HSE06 predicts that YFeF5 (C2/c) has a maximum magnitude of the atomic-sphere moment μ(Fe) of 3.45 Bohr magnetons.

r²SCAN+rVV10 gives C8H10BrN3O2 (Cc) a calculated bandgap energy of 2.36 eV.

r²SCAN+rVV10 gives BaNp2S4 (Cmcm) a mean net atomic charge of Ba from Bader analysis of 1.48 e, a mean net atomic charge of Np from Bader analysis of 1.87 e and a mean net atomic charge of S from Bader analysis of -1.31 e.

r²SCAN+U gives Ti3O5(SO3) (P1) a valence-band separation E_v1 − E_v2 of 0.68 eV.

r²SCAN predicts that paracelsian-type SrGa2Si2O8 has a NN Si–O separation of 1.61 angstrom, a NN Ga–O separation of 1.80 angstrom and a NN Sr–O separation of 2.57 angstrom.

r²SCAN gives EuNi12B6 (R-3m) a color coordinate L* of 79, a CIE a* of 0.00, a b* (CIELAB color) of 7 and a C* (CIELAB color) of 7.

r²SCAN gives Sr2LaF7 (R3m) a mean atomic volume of 15.2 Å³ per atom.

r²SCAN predicts that Y2Sc2Sn2N (I4/mmm) has a Drude plasma frequency of 1.85 eV, a r.m.s. Fermi speed of 2.25 ×10⁵ m/s, a λ × ρ_0 of 39.9 ×10⁻¹⁶ Ω m², a lowest Drude plasma frequency of 1.70 eV, a Drude plasma energy (maximum over directions) of 1.92 eV and a ρ × λ (best axis) of 36.4 ×10⁻¹⁶ Ω m².